Formula  Symmetry  System  Theory  Remark  Isotropic ¹⁹³Ir hyperfine coupling a [MHz]
quartz (silicon(IV) oxide)  P3₂21, trigonal  Ir-for-Si substitution, charge 0, spin 3/2, about C1 symmetry, nucleus: Ir with 4 O at 1.84 to 1.86 Å, part of the defect and with the most spin  HSE06 hybrid DFT  transition-metal guests' couplings missed their lab check; much of the isotropic part may be the PAW potential's error; the PAW potential made test molecules' isotropic parts too large; the orbital term is left out, and may be large; the isotropic part lacks core polarization; in a test radical the isotropic part was over 25% off the all-electron value  -87.6
InGaZnO₄ (indium gallium zinc oxide)  P2/m, monoclinic  Ir-for-Ga substitution, Ga and Zn ordered in rows, charge +3, spin 1/2, about Cs symmetry, nucleus: Ir with 5 O at 1.79 to 2.04 Å, part of the defect and with the most spin  HSE06 hybrid DFT  transition-metal guests' couplings missed their lab check; much of the isotropic part may be the PAW potential's error; the PAW potential made test molecules' isotropic parts too large; the orbital term is left out, and may be large; the isotropic part lacks core polarization; in a test radical the isotropic part was over 25% off the all-electron value  -70.1